Computed values

compound, space group, system, method, length of the shortest H–Al bond at the defect center [angstrom], "interatomic distance d_F–Al from the defect F, averaged over 2 adjacent Al atoms [angstrom]"
θ-Al2O3, C2/m, "F on O's site next to interstitial H, charge 0, at a 3-fold site of O, C1 symmetry", PBEsol at r2SCAN's lattice, 1.618, 1.898